Computed values

one-shot HSE06 on r²SCAN+rVV10 orbitals and geometries run on unsupported (101) slab of rutile TiO₂ (space group P42/mnm) containing 6 cation layers, cell: 2×1, cell area: 50 Å², HCl uptake: 2 per face per cell (remark: not checked against measurements) finished: specific surface energy (mean of both faces, relative to the crystal and free HCl at 0 K) = 0.20 J/m2, binding energy per adsorbed HCl relative to the pristine film (negative for favorable binding) = -1.410 eV
rev-vdW-DF2 run on the reaction Ir(cyclo[C(CH2)CHCHCHCH])(chd)* → Ir(chd)* + cyclo[C(CH2)CHCHCHCH]* on Ir(111), chd: 1,3-cyclohexadiene (remark: this method puts whole depositions too far uphill) finished: ΔE of reaction with adsorbates at infinite separation = -0.61 eV
DFT (PBEsol) run on rutile TiO₂ with 1 Al_Ti and 1 H_i per 8-f.u. cell, most stable configuration found, (101)-oriented film coherently strained on SnO₂, P1 symmetry, axes of the ideal rutile cell, monodomain, 0 K, fixed strain (remark: the same calculation in r2SCAN+rVV10 missed its lab check; for one orientation of the dopants; the cell is polar, so this may be a frozen ferroelectric's response; undoped rutile TiO2 comes out much too soft) finished: lowest principal static k-value = 29.7, principal static dielectric constant ε2 (ε1 ≤ ε2 ≤ ε3) = 76.1, largest principal static dielectric constant = 164
HSE06 hybrid DFT run on O-site N dopant in low-density a-InGaZnO₄ (5.53 g/cc), site: O, original bonds: O–Zn 1.84 Å, O–Zn 1.87 Å, O–In 2.11 Å (remark: a learned potential made the glass; not checked against measurements, and a related check on crystals missed; a single hole may be bound too weakly; one site in one model; may include the glass's own relaxation) finished: E_CBM - E(1+/0) = 0.68 eV, E_CBM - E(0/1−) = 0.71 eV, E(1+/0) - E_VBM = 1.93 eV, E(0/1−) - E_VBM = 1.90 eV
ωB97M-V//ωB97X-D3(BJ) run on the gas-phase dissociation ZrF4(AsH3)⁺ (in loosely held pieces) → ZrF3(AsH3)⁺ + F (remark: not checked against measurements) finished: dissociation energy at 0 K = 3.42 eV
ωB97M-V/SMD//B3LYP-D4 run on the aqueous cleavage of the Ge-O bond of GeCl3-OGeH3 (a cluster model of GeO2) by H3PO4, 3 further explicit waters, etchant at 1 mol/L, associative path (remark: this method missed its lab check) finished: Eel(reactant complex) − Eel(separated reactants) = -37.5 kJ/mol, ΔE_elec of TS1 (Ge-O formation) vs. separated reactants = -28.1 kJ/mol, ΔE_elec of the first intermediate (adduct) vs. separated reactants = -43.2 kJ/mol, electronic energy of TS2 (2 H transfers) relative to the separated reactants = -21.9 kJ/mol, electronic energy ΔE of intermediate 2 (adduct) referenced to the free reactants = -31.7 kJ/mol, electronic energy of the third transition state (Ge–O bond breaking) with respect to the separated reactants = -16.2 kJ/mol
r²SCAN+rVV10 run on fivefold-coordinated site on the α-AlF₃ (011̄2) surface, ligand transfer F* + BBr3 → Br* + BFBr2, which hands Br to a top Al atom (originally bonded to 5 F), 1.92 nm² supercell (remark: the ligand ends on another atom) finished: ZPE correction to the reaction energy (separated reactants → separated products) = 0.01 eV
r2SCAN meta-GGA run on wz-GaN:Mg,Sn with 25% Mg and 25% Sn as percentages of all cation sites, fully relaxed, single Ga₂₄Mg₁₂Sn₁₂N₄₈ SQS (remark: not checked against measurements) finished: a-axis length = 3.309 angstrom, c lattice parameter = 5.330 angstrom